First-principles data

Compound  System  Functional  Remark  Result
Ge(110) with a single hydrogen atom chemisorbed on each first-layer germanium atom  etch step (*Ge)(*GeH)2GeH + N2O(g) → (*Ge)(*GeH)GeH-O-*GeH + N2(g) (N2O inserting O into the Ge-Ge chain bond), 1.36 nm² cell  HSE06-D3(BJ)//r2SCAN+rVV10  not checked against measurements  initial-state adsorption energy Ead (negative for binding) -0.14 eV; ΣE(isolated products) − ΣE(isolated reactants) -2.32 eV
bare (100) surface of Si0.5Ge0.5, p(2×2) reconstructed with tilted dimers  etch step SF4(g) → F (on 1 Si) + SF3 (on 1 Ge) (SF4 breaking its S-F bond), 1.22 nm² cell  r2SCAN+rVV10  not checked against measurements; one random arrangement of the alloy  initial-state adsorption energy Ead (negative for binding) -0.64 eV; energy change on forming the product from the separated reactants -3.64 eV
Si(100)(2×1)-H, one H atop each dimer atom  etch step Cl2(g) → Cl (held as an anion, near the surface but with no covalent bond to it) + Cl (on its neighbour Si), with the surface's Si-Si parted (the first reaction of Cl2 near the Si-Si back bond of (*Si)2(*SiH)SiCl), 1.18 nm² cell  rev-vdW-DF2//r2SCAN+rVV10  not checked against measurements; a structure isn't fully relaxed  binding energy of the reactant on the surface before reaction (negative if bound) -0.28 eV; energy of the product relative to the separated reactants -0.53 eV
bare GaAs(110) surface  reaction H2 → H* + H* (dissociative adsorption), 1.35 nm² cell  HSE06-D3(BJ)//r2SCAN+rVV10  not checked against measurements  pre-reaction adsorption energy, negative when bound -0.11 eV; E(product) − E(separated reactants) 0.35 eV; reaction energy relative to the separated reactants, product at the best site found -0.22 eV
hydroxylated m-HfO2(-111) with 2.3 terminal and 2.3 bridging OH per nm²  reaction O-H* + SiH2(NHtBu)2 → O-SiH2(NHtBu)* + tBuNH2 (first ligand exchange), 1.31 nm² cell  HSE06-D3(BJ)//r2SCAN+rVV10  not checked against measurements; a more strongly bound state lies off this path; the gas binds more strongly elsewhere, from where a barrier would be higher  reactant Ead (negative for exothermic adsorption) -1.54 eV
β-Si3N4(0001), surface coverage 6.0 NH2 nm⁻² and 6.0 NH nm⁻²  reaction N-H* + Ni(iPr-amd)2 → N-Ni(iPr-amd)* + HiPr-amd (first ligand exchange; iPr-amd = N,N'-diisopropylacetamidinato), 1.50 nm² cell  r2SCAN+rVV10  not checked against measurements  pre-reaction adsorption energy, negative when bound -1.07 eV; energy change on going from the separated reactants to the separated products 0.76 eV; energy of reaction from isolated reactants to isolated products, at the best site identified -0.17 eV; reaction energy from separated reactants to adsorbed products, before desorption -0.51 eV; energy cost of desorbing the gaseous product from the surface 1.26 eV
InN (000-1) face covered with adsorbed hydrogen  reaction SiH2(g) + H* → SiH3* (insertion in a surface bond) at a surface N atom, H on three top atoms in four, 1.30 nm² cell  r2SCAN+rVV10  not checked against measurements; a structure isn't fully relaxed  pre-reaction adsorption energy, negative when bound -3.71 eV; E(product) − E(separated reactants) -3.32 eV
clean GaAs (110)  reaction AsH3(g) → AsH2* + H* (dissociative adsorption; AsH2 goes to the In atom and H to the As atom) at two bonded surface atoms (bare In and bare As), 1.35 nm² cell  rev-vdW-DF2//r2SCAN+rVV10  not checked against measurements  pre-reaction adsorption energy, negative when bound -0.48 eV; E(product) − E(separated reactants) -0.55 eV
hydroxylated anatase TiO2(001), with 4.7 terminal OH per nm²  reaction O-H* + MgCp2 → O-Mg(C5H5)* + CpH (first ligand exchange), 1.28 nm² cell  HSE06-D3(BJ)//r2SCAN+rVV10  not checked against measurements; a structure isn't fully relaxed  pre-reaction adsorption energy, negative when bound -1.10 eV
hydroxylated (101) surface of α-cristobalite SiO2, 4.9 OH nm⁻², all single silanols  reaction O-ZnMe* + H → O-Zn(CH2)* + H2 (hydrogen abstraction by a radical; following O-H* + ZnMe2 → O-ZnMe* + CH4; the grafted Zn is bonded to one O of the surface), 1.63 nm² cell  HSE06-D3(BJ)//r2SCAN+rVV10  not checked against measurements  pre-reaction adsorption energy, negative when bound -0.03 eV; energy change on going from the separated reactants to the separated products 0.05 eV; reaction energy from separated reactants to adsorbed products, before desorption -0.06 eV; energy cost of desorbing the gaseous product from the surface 0.11 eV
H-saturated diamond(100)-(2×1) dimer rows, one H per dimer atom  etch step H2O2(g) → H2O (near the surface, with no covalent bond to it) + O (on a further C and a further H), with the surface's C-H parted (the first reaction of H2O2 near the C-C dimer bond of (*C)2(*CH)CH), 1.01 nm² cell  RPBE//r2SCAN+rVV10  not checked against measurements  binding energy of the reactant on the surface before reaction (negative if bound) 0.10 eV; energy of the product relative to the separated reactants -2.48 eV
hydroxylated β-Ga2O3(010), with 5.8 terminal OH and 5.8 bridging OH per nm²  reaction O-GaCl2* + H2O → O-GaCl(OH)* + HCl (co-reactant's ligand exchange; following O-H* + GaCl3 → O-GaCl2* + HCl; the grafted Ga is bonded to one O and two OH of the surface), 1.37 nm² cell  r2SCAN+rVV10  not checked against measurements  pre-reaction adsorption energy, negative when bound -0.95 eV; energy change on going from the separated reactants to the separated products 0.20 eV; reaction energy from separated reactants to adsorbed products, before desorption -0.23 eV; energy cost of desorbing the gaseous product from the surface 0.42 eV